Calculated properties

crystal & system & method & remark & Bader charge of the Al atom [e] & total Bader charge of the ligands [e] & outward displacement of the Al atom [Å] & length of the Al atom's shortest bond to the surface [Å] & number of the Al atom's remaining bonds to the surface \\
\hline
α-AlF3(01-12) at its sixfold site & top Al atom (originally bonded to 6 F) carrying 3 Cl (the surface has 3 F fewer), 1.92 nm² cell & r2SCAN+rVV10 & a state may be metastable & 2.58 & -2.41 & 0.69 & 1.85 & 3 \\